Computed values

* vacancy-compensated Tm-doped Hf0.5Zr0.5O2 (monoclinic, P21/c) with 12.5% Tm on cation sites and 3.12% vacancies on O sites, zero stress, one Hf14Zr14Tm4O62 special quasirandom structure (SQS): r2SCAN (remark: not checked against measurements; 4f levels left out) calculated Eg (counting any defect levels) 4.06 eV
* amorphous Si3N4 slab bearing 4.3 NH2 and 4.3 NH per square nanometer of surface, etch step (*N)3SiF + HF(g) + HF(g) → (*N)2SiF2 + *NH + HF(g) (HF breaking the Si-N back bond, with a second HF as the proton's relay), Si site with initial bond lengths Si-F 1.60 Å and Si-N 1.73, 1.76, 1.78 Å, breaking the 1.78 Å bond, 1.16 nm² cell: r2SCAN+rVV10 (remark: one patch of a glass that a learned potential made; one site of one small amorphous model; the surface is metastable, as it has a lower form) change in zero-point energy from the separated reactants to the transition state 0.13 eV
* a-SiO2 (free OH areal density 1.4 nm⁻²), one impact of a neutral 5 eV O atom, incident along the normal, aimed at a point 0.1 Å from the highest Si atom, on a line that passes 1.28 Å from O at the top and 1.96 Å from H 0.1 Å above the top, slab at 0 K, at the moment of the greatest force on the projectile: r2SCAN (remark: not checked against measurements; one trajectory, not a mean; a learned potential made the glass) E_pot − E_pot(slab at rest, projectile at ∞) 2.55 eV
* thermal ALD, Ni(iPr-dad)2 → N2H4, Ni on Ni(111), doses: 10 Pa for 2 s then 100 Pa for 10 s, with 5 s purges, iPr-dad: 1,4-diisopropyl-1,4-diazabutadiene: a mean-field microkinetic model on r2SCAN+rVV10//rev-vdW-DF2 (worse than guessing on published processes) (remark: this model missed its lab check; the model has no sink for the precursor's carbon, so any that stays limits growth; saturation is unsure, as dense layers rebuild the surface; self-limited growth) net Ni GPC at 300 °C 1.4 atoms/nm², net Ni GPC at 400 °C 1.2 atoms/nm²
* amorphous In-Ga-Zn-O (In:Ga:Zn = 2:1:1), In atom (bonded to 5 O and 1 H; to 6 O without the defect; 1.91 Å from the defect) at interstitial H (charge -1; as H on metal; nearest metals In at 1.8 Å, In at 1.9 Å, Zn at 2.7 Å, Zn at 3.0 Å and In at 3.2 Å): r2SCAN (remark: not checked against measurements; a learned potential made the glass; usually not the lowest form at this charge; without the cell's charged background, about 0.2 eV higher per unit of positive charge; with the core hole its sign may differ) ΔEB(In 1s, initial state) with respect to the pristine-film In average 0.04 eV, In 1s binding energy shift without final-state effects, relative to the same atom in the absence of the defect 0.42 eV
* clean (-111) face of m-HfO2, reaction BCl3 → BCl2* + Cl* (dissociative adsorption), cell area 1.31 nm²: transition-state theory on HSE06-D3(BJ)//r2SCAN+rVV10 (remark: r2SCAN+rVV10 missed its lab check on barriers) lg(k/s⁻¹) for passage over the barrier from the adsorbed state at 100 °C 9.9, lg(k/s⁻¹) for passage over the barrier from the adsorbed state at 200 °C 10.5, lg(k/s⁻¹) for passage over the barrier from the adsorbed state at 300 °C 11.0, lg(k/s⁻¹) for passage over the barrier from the adsorbed state at 400 °C 11.3
* single Ge vacancy in the near-interface region of Al2O3 on (001)-oriented Ge, 0.6 Å into the Ge from interface 1, the upper (001) face of Ge against Al2O3, at a site bonded to 2 Ge + 2 O, Fermi level at the VBM of Ge, against Ge: r2SCAN (remark: one site in one model; the defect moves or rebonds away from this site; its rebonding leaves an atom further out short of a bond; not converged with the cell's size; not checked against measurements) ΔEf, charge state -3 2.25 eV, ΔEf, charge state -4 2.38 eV
* orthorhombic C1 N4 Si2 (Aea2), Ag-on-Si substitution (Ag_Si): r2SCAN (remark: this charge state isn't settled) nearest-neighbour Ag–N distance, charge state -1 2.00 angstrom, Δr(Ag) from the lattice site, q = -1 0.63 angstrom
* Ga-Zn-O in the amorphous phase (Ga:Zn at. ratio 1:2), O atom (bonded to 3 Ga; 3.76 Å from the defect) at interstitial H (charge +1; as a hydroxyl; nearest metals Ga at 2.5 Å, Zn at 2.6 Å, Zn at 2.7 Å, Ga at 2.8 Å and Zn at 3.0 Å): r2SCAN (remark: such values missed their lab check; a learned potential made the glass; includes a lasting rearrangement of the glass) ¹⁷O quadrupolar coupling constant C_Q 4.88 MHz, asymmetry parameter of the nuclear quadrupole interaction 0.17
* amorphous InGaZnO4 surface with 6.9 OH groups per nm², band of the Al-O stretch of O bonded to Al, In and Zn (mixed with the skeletal bend at Al bonded to Cl and three O; Zn-O stretch of O bonded to Al, In and Zn; the lower in wavenumber of 2 such; one mode per cell) at the reacting site after the step O-H* + O-AlCl2* → (O)2AlCl* + HCl (earlier: AlCl3 monomer binds at O-H and loses Cl as HCl), 1.2 nm² surface cell: r2SCAN+rVV10 (remark: such values missed their lab check in r2SCAN+rVV10; one small patch, and a learned potential made the glass; other bonds also changed, which the equation doesn't show; the product may have lower forms) band position (harmonic approximation) 601 cm^-1
* an N dangling bond (backed by three Ga) with added Cl near the interface of Si3N4 on the polar faces of Al0.25Ga0.75N, 1.0 Å into the Al0.25Ga0.75N from interface 2, the N face, (000-1), of Al0.25Ga0.75N against Si3N4: TASK (remark: one site in one model; a metastable level in HSE06; a lower structure may be missing; the passivant also bonds to other atoms; the passivant doesn't stay bonded at the defect; the defect moves or rebonds away from this site; the same calculation in HSE06 missed its lab check) E(0/-1) − EV, with EV of Al0.25Ga0.75N 1.66 eV
* boron-doped amorphous silica (4 B per 15 Si, Si30B8O72 supercell), reaction B-O + HCl → B-Cl + H-O of one molecule with one B-O bond, one representative bond, r = 1.36 Å, attacked atom B (neighbors O ×3), leaving atom O (neighbors B ×1, Si ×1, bond angle 143°): r2SCAN+rVV10 (remark: this method missed its lab check on reaction energies; the glass is a bond-switching model) energy of the product minus that of the free molecule plus the empty glass 0.60 eV
* amorphous Zn2SiO4, reaction Zn-O + H2 → Zn-H + H-O of one molecule with one Zn-O bond, at the bond with the lowest transition state found: r2SCAN+rVV10 (remark: barely checked against measurements; a learned potential made the glass; probably about 0.2 eV too low, to judge by coupled cluster on molecules; the search is unsure in glasses with a metal; reducing the cations instead may be far more favourable; the attacked bond doesn't fully break; a higher saddle may lie on the way) reaction barrier measured from the molecule's most stable state beside the bond 0.28 eV
* amorphous In-Ga-Zn-O (In:Ga:Zn = 2:1:3), metal atom (of those within 4 Å) whose 1s level changes most at interstitial H (charge +1): r2SCAN ΔSCF (remark: not checked against measurements; a learned potential made the glass; most sites include a lasting rearrangement of the glass) Zn 2p binding energy shift scatter (1σ, 13 sites where the selected atom is Zn) 0.20 eV
* intergranular Zn in hcp Ru (Σ7 (0001) twist boundary), Ru-site substitution, solute areal density 0.75 nm⁻²: r2SCAN + Landauer transport (remark: this method missed its lab check on pure metals' clean boundaries; may not be converged) additional specific resistance due to the solute 0.047 fΩ m², specific resistance 0.674 fΩ m², mean probability of electron backscattering at the interface 53.2 %, G/A (Landauer) 0.7890 ×10¹⁵ S/m²
* orthorhombic Si1 Ti1 (Pnma), I at a vacancy trap on the Si sublattice, I with 7 Ti and 3 Si neighbors: r2SCAN energy quantum of the softest of the three localised iodine vibrations with the host held fixed 20 meV, intermediate ħω of the three localized I modes in a rigid host lattice 21 meV, highest I vibrational frequency ħω in the rigid-lattice approximation 22 meV
* In-Ga-O in the amorphous phase (In:Ga at. ratio 1:5), O atom (neighbours Ga at 1.84 Å (which has 4 O), Ga at 1.96 Å (5 O), In at 2.12 Å (5 O)), no defects, quench #7, broadening = 1 eV, energy calibrated to expt. ZnO peak: r2SCAN with half a core hole (remark: such values missed their lab check; a learned potential made the glass) rising-edge energy at 0.25 Mb in the O K-edge absorption spectrum 532.09 eV, O K-edge XAS centroid (528–548 eV) 539.07 eV, energy position of peak 1 of 3 in the O K-edge X-ray absorption near-edge structure 535.0 eV, O K-edge absorption peak energy (2nd of 3 peaks) 537.5 eV, O K-edge absorption peak energy (3rd of 3 peaks) 539.6 eV
* lone Fe adatom on stepped Zn(0001) at the B step (triangular microfacet): RPBE (remark: the same calculation in r2SCAN+rVV10 missed its lab check on metal adatoms; the adatom is metastable, as it's lower once it enters or rearranges the surface) E_ads at the step foot (vs. free atom, negative = bound) -2.898 eV
* interstitial N transport along the Σ5 (310)[001] symmetric tilt grain boundary of CsCl-prototype IrAl: RPBE (remark: not checked against measurements) migration barrier in the easiest direction minus the bulk's, plus the segregation energy -2.21 eV
* cubic Co1 Si2 (Fm-3m), (111) cleavage through a layer of substitutional W on Co sites, CaF2-type structure, W areal density 2.05 nm⁻² or 1 per 4 in-plane primitive cells, neutral supercell, cut between layers spaced 1.53 Å, Si outermost on both faces: RPBE on rescaled r2SCAN geometries (remark: not checked against measurements) change in relaxed work of separation per W atom (bulk-to-surface segregation energy, negative if embrittling) -0.71 eV, change in relaxed work of separation ΔW_sep/W_sep,0 relative to the pure crystal -8.6 %, relaxed cleavage energy (sum over both faces) 2.40 J m⁻²
* an Al vacancy near the interface of SiO2 on the polar faces of Al0.25Ga0.75N, 5.9 Å into the Al0.25Ga0.75N from interface 1, the metal face, (0001), of Al0.25Ga0.75N against SiO2, at a site bonded to 4 N: HISS (remark: one site in one model; a metastable level in HSE06; a broken-symmetry spin state; the same calculation in HSE06 missed its lab check) E(+1/0) − EV, with EV of Al0.25Ga0.75N 0.92 eV
* α-Al2O3 (R-3c), Hf on Al's site next to interstitial H, charge +1, spin 1/2, about C1 symmetry, nucleus: Hf with 1 H at 1.92 Å and 6 O at 1.99 to 2.11 Å, part of the defect, 1.92 Å from the atom with the most spin: HSE06 (remark: this charge is never the stable one) site spin magnetisation (Voronoi-cell integration) 0.076 electrons, s-projected spin magnetization within the atom's PAW sphere 0.002 electrons, local p-channel spin population (PAW-sphere projection) 0.008 electrons, atomic d spin population ρd (PAW sphere) 0.098 electrons
* gaseous ZnEt2(PMe3), name: diethyl(trimethylphosphine)zinc: G0W0@ωB97X-D3(BJ)//ωB97X-D3(BJ) vertical ionization energy from occupied level 1 (counted from the HOMO, degenerate levels as one) 7.9 eV
* restructured form of adsorbate-free C54-TiSi2(001) after adsorbing 7.7 S per nm², 1.57 nm² supercell: r2SCAN+rVV10 (remark: a rebuilt layer, which a real surface needn't reach) number of cleaved back bonds in the supercell 21
* 2H-stacked WS2 (P63/mmc) in which manganese substitutes for 4.17% of the tungsten atoms (impurity density 7.7×10²⁰ cm⁻³), bulk vdW solid, neutral dopant array, undoped-host lattice parameters from r2SCAN+rVV10, site point group mm2, SOC off: r2SCAN on r2SCAN+rVV10 geometries (remark: not checked against measurements; another form is close in energy, and other methods may prefer it; the valence band edge is ill-defined) mean energy of the minority-spin Mn d level in the conduction band relative to the VBM 1.49 eV, E_min − E_VBM of the minority-spin Mn d level in the conduction band 0.95 eV, upper edge of the minority-spin Mn d resonance in the conduction band relative to the VBM 1.88 eV, occupancy of the minority-spin Mn d resonance in the conduction band 0.0 %, Mn character of the minority-spin Mn d resonance in the conduction band 49 %
* ordered Hf0.5Zr0.5O2 (Pc), Sr–W defect pair (Sr_Hf–W_Hf), chemically ordered alloy, most stable configuration at every charge state: DD-r2SCAN (remark: the supercell may bias an open shell's anisotropy; not checked against measurements) lowest principal value of the elastic dipole tensor for q = -1, EF = E_VBM (positive = expansive) 9.9 eV, intermediate principal value of the elastic dipole tensor (positive = expansive) for charge state -1, Fermi level at the VBM 14.4 eV, maximum principal elastic dipole, charge -1, EF − E_VBM = 0 (positive for expansion) 19.2 eV
* product complex of the gas-phase silylation Ir(EtCp)(CO)2 + SiH4 → Ir(SiH3)(CO)2 + EtCpH, singlet; EtCpH: 1-ethylcyclopentadiene: r2SCAN-D4//ωB97X-D3(BJ) (remark: not checked against measurements) H(298 K) − ΣH(free reactants, 298 K) -25.8 kJ mol⁻¹
* wurtzite GaN, Fe–In defect pair (Fe_Ga–In_Ga), spin state with total moment 5 μB for defect charge 0 and 4 μB for defect charge -1, metastable form of the defect at charge -1: HISS (remark: such values missed their lab check) E(q = 0, Req of q = -1) − E(q = 0, Req of q = 0) 0.63 eV, Huang–Rhys S of the final charge state 0 after a vertical transition at the geometry of charge state -1 8.6, effective phonon energy at charge 0, 0/-1 configuration coordinate 68 meV, E(q = -1, Req of q = 0) − E(q = -1, Req of q = -1) 0.61 eV, Huang–Rhys S of the final charge state -1 after a vertical transition at the geometry of charge state 0 8.8, effective phonon energy at charge -1, 0/-1 configuration coordinate 63 meV
* amorphous In-Ga-Zn-O (In:Ga:Zn = 1:3:6), Zn atom (bonded to 4 O at 1.94 to 2.04 Å), defect-free, melt-quenched sample 7: r2SCAN with semicore states (remark: such values missed their lab check; a learned potential made the glass) ⁶⁷Zn C_Q 22.4 MHz
* the gas-phase abstraction Sc(N(CH3)2)3 + OH → Sc(CH3NCH2)(N(CH3)2)2 + H2O: PBE0-D3(BJ)//ωB97X-D3(BJ) (remark: the same calculation in ωB97M-V missed its lab check on transition metals' reaction enthalpies) enthalpy of reaction at 298 K -149.6 kJ mol⁻¹
* 4H-SiC, vanadium-on-Si substitution paired with a H interstitial, 4H stacking, Q = -2 e, electron spin 1, quasi-cubic (k) Si position, symmetry ≈ Cs: PBEsol on HSE06 geometries total spin-up minus spin-down population of the C atoms 0.10 electrons, total spin-up minus spin-down population of the H atoms 0.06 electrons, total spin-up minus spin-down population of the Si atoms 0.22 electrons, total spin-up minus spin-down population of the V atoms 1.62 electrons
* monoclinic HfO2(001) on amorphous SiO2, O atom (bonded to 2 Si at 1.62 to 1.66 Å with an angle of 118°; 5.2 Å from the defect's centre; 1.2 Å into the amorphous SiO2 from the interface) at an O vacancy (charge -1; spin moment 1 μB; 2.5 Å into the monoclinic HfO2 from the interface) in a stack: PBEsol ΔSCF on HSE06 geometries (remark: atoms' shifts narrowly missed their lab check; one small model of the interface; includes this model's interface dipole) initial-state contribution to the O 1s core-level shift relative to the average line inside defect-free monoclinic HfO2 -0.22 eV, core-hole screening contribution to the O 1s binding energy shift, referenced to the average over interior sites of defect-free m-HfO2 1.21 eV